Calculated properties

the AlCl3/GaSb(110) adsorption system with a bare substrate (molecular adsorption, coverage 0.63 nm⁻²) was studied in r²SCAN+rVV10, where its closest bonding distance of adsorbate Al to surface Sb equals 2.68 Å, its closest bonding distance of adsorbate Cl to surface Ga equals 2.64 Å and its largest Al-Cl bond length change, adsorbed minus free molecule equals 0.131 Å.